Calculated properties

Y2MgSe4 (Fd-3m); DFT (PBE); mean atomic volume 28.4 A^3/atom
CoSnO3 (R-3); rigid-ion Morse (force field); mean atomic volume 11.5 A^3/atom
(11-20)-oriented ScInAlN3 surface (P3m1), 6.2 Å film; DFT (PBEsol); IP 4.47 eV
(010)-oriented ScIn2AlN4 surface (Cm), 3.4 Å film; DFT (PBEsol); specific surface energy 1.35 J/m2
InAlGaSbAs2 (C2); DFT (r2SCAN); directionally averaged hole effective mass (harmonic mean) 0.114 m0; alloy formation enthalpy from the Imm2 parent compounds InAl2SbAs2 and InGa2SbAs2 2.035 meV atom⁻¹
GaAl2P3 (Imm2); DFT (PBEsol); cell length a 3.861 Å; cell parameter along the b axis 11.58 Å; cell length c 5.456 Å; crystal density 2.949 g/cm³; average nearest-neighbour interatomic distance 2.362 Å; minimum interatomic distance 2.361 Å
(11-20)-oriented w-BN surface (P6_3mc), 8.9 Å film; DFT (PBE); specific surface energy 2.17 J/m2
NbW2V3C3 (R3); DFT (PBEsol); DOS near EF (about ±0.4 eV) 0.467 states/eV per atom; alloy formation enthalpy from the P3m1 parent compounds NbVC and WVC -13.87 meV atom⁻¹